Simulation summary

The etch step (*Ge)(*GeF)GeF2 + HF(g) → (*Ge)GeF3 + *GeHF (HF breaking the Ge-Ge chain bond; once the site has reacted with 1 F2) on (110) surface of germanium with every outermost atom terminated by a single fluorine atom (1.36 nm² cell) was studied in HSE06-D3(BJ)//r2SCAN+rVV10 (remark: not checked against measurements), where its pre-reaction adsorption energy (negative = favorable) equals -0.34 eV and its ΔE (separated reactants → product) equals -0.23 eV.
The ligand transfer F* + AlH(CH3)2 → H* + AlF(CH3)2, which hands H to a top Si atom (originally bonded to 3 O and 1 F) on amorphous SiO₂ with 4.1 F/nm² (1.45 nm² cell) was studied in r2SCAN+rVV10 (remark: not checked against measurements; one patch of a glass that a learned potential made; the surface is metastable, as it has a lower form), where its pre-reaction adsorption energy, negative for a bound state equals -0.70 eV, its E_rxn, isolated reactants to isolated products equals -0.50 eV, its reaction energy with products still adsorbed, relative to the separated reactants equals -0.77 eV and its energy to desorb the gaseous product equals 0.28 eV.